crystal  symmetry  method  remark  enthalpy of formation [eV/atom]  observed
YScGa2O6  P-3  HSE  -  -2.90  -
ZrHf$_5$O$_6$  P$\bar{6}$, No. 174  optB86b-vdW  doubtful: it includes the strain energy of another functional's geometry  -2.86  -
B$_4$P$_2$AsSb  R3m, No. 160  r2SCAN+D4  -  -0.09  -
Nb$_2$S$_3$  C2/m, No. 12  GGA-PBEsol  -  -1.23  -
NiCoMo$_2$Ge$_2$  Pmc2$_1$, No. 26  OFR2  doubtful: it includes the strain energy of another functional's geometry  -0.15  -
ordered InP$_{0.625}$As$_{0.25}$Sb$_{0.125}$  Amm2, No. 38  r2SCAN+D4+SOC  doubtful: it includes the strain energy of another functional's geometry  -0.33  -
AgAuZr$_2$  P4/mmm, No. 123  r²SCAN  -  -0.26  -
UCu<sub>2</sub>P<sub>2</sub>  P-3m1, #164  PET-OMat-S (machine-learned potential)  -  -0.56  -
Cu$_2$Ni$_7$  P$\bar{6}$2m, No. 189  MACE-MPA-0 (machine-learned potential)  -  0.07  -
La4Y4BiSb3  I4mm  optB88-vdW  doubtful: it includes the strain energy of another functional's geometry  -0.85  -
Nb2IrSi2  P4/mbm  r²SCAN  -  -0.72  -
AlFeMnNb  F$\bar{4}$3m, No. 216  LDA  doubtful: it includes the strain energy of another functional's geometry  -0.34  -
AgTa$_8$  I4/mmm, No. 139  HSE  doubtful: it includes the strain energy of another functional's geometry  0.07  -
Sr$_2$SiO$_4$  Fddd, No. 70  PBEsol+D3(BJ)  doubtful: it includes the strain energy of another functional's geometry  -3.17  Sr2SiO4 (phase not stated): formation enthalpy = -549.99 kcal/mol (298 K)
AlPt$_5$  P4/mmm, No. 123  GGA-PBEsol  -  -0.39  -
LiGeBiTe$_3$  P3m1, No. 156  HSE  -  -0.39  -
ordered Mg$_{0.5}$Zn$_{0.25}$Cd$_{0.25}$S$_{0.25}$Se$_{0.75}$  Cm, No. 8  r²SCAN  -  -1.16  -
Cr3C2  R-3c  LDA  -  -0.11  Cr3C2 (orthorhombic, Pnma): formation enthalpy = -87.8 kJ/mol (298 K)
ordered Sc$_{0.375}$In$_{0.25}$Al$_{0.375}$N  R3m, No. 160  vdW-DF  doubtful: it includes the strain energy of another functional's geometry  -1.17  -
Ti$_2$PS$_2$  R$\bar{3}$m, No. 166  LDA  doubtful: it includes the strain energy of another functional's geometry  -1.37  -
HgMgSe2  I-42d  LDA  doubtful: it includes the strain energy of another functional's geometry  -0.71  -
Zn$_3$Ni$_2$PtZr$_3$  P$\bar{6}$2m, No. 189  MS-PBEl  doubtful: it includes the strain energy of another functional's geometry  -0.58  -
Ta$_3$HfC$_2$As$_2$  P3m1, No. 156  GGA-PBEsol  -  -0.79  -
Cu<sub>4</sub>Zn<sub>2</sub>Ge<sub>2</sub>S<sub>4</sub>TeSe<sub>3</sub>  P1, #1  HSE  -  -0.50  -